NpOsPt [Cm] by GGA-PBE -> largest atom-resolved magnetic moment 3.68 μB, magnetisation μ_0M 0.73 T, absolute value of the spin polarization at E_F 65 %, energy of the lowest non-ferromagnetic order relative to the ferromagnetic state 17 meV per magnetic atom